DFT results

We ran DFT-HSE06 on the scandium chromium gold carbide Sc₂CrAuC in P4/mmm, No. 123 (at a pressure of 4 GPa) and found that its calculated band gap is 0.00 eV.
When CaCrO4 in I41/amd is calculated with DFT (LDA), the calculated band gap is 2.24 eV.
We ran PBEsol+D3 on CdInPSe in R3m, No. 160 ([0001] axis strained uniaxially by -4.5%) and found that its calculated band gap is 0.30 eV.
When RbKSeS in P3m1, No. 156 (same cell size and shape as CsKSeS) is calculated with DFT-HSE06, the calculated band gap is 2.00 eV.
When Mo₄Si₂CN in P-3m1, No. 164 is calculated with r2SCAN-L, the calculated band gap is 0.00 eV.
We ran HSEsol on the tin zirconium chloride SnZrCl₆ in R-3, No. 148 (same cell size and shape as SnZrBr₆) and found that its calculated band gap is 3.18 eV.
When Ta₄Co₃ intermetallic in P6/mmm, No. 191 is calculated with DFT-HSE06, the calculated band gap is 0.00 eV.
We ran PBEsol+D3 on Cs2Na3LiBiAs in Pm and found that its calculated band gap is 0.20 eV.
We ran GW (G0W0 from HSE06) on the strontium bismuth oxide SrBi₂O₄ in R-3m, No. 166 ([11-20] axis strained uniaxially by +1.5%) and found that its calculated band gap is 3.50 eV.
We ran DFT-HSE06 on Pb4STe3 in C2/m and found that its calculated band gap is 1.12 eV.
We ran TM on the yttrium indium scandium telluride YIn₃Sc₄Te₄ in I4mm, No. 107 and found that its calculated band gap is 0.00 eV.
We ran DFT-HSE06 on Ga₅N₂As₃ in Imm2, No. 44 (same cell size and shape as Ga₅N₂P₃) and found that its calculated band gap is 0.00 eV.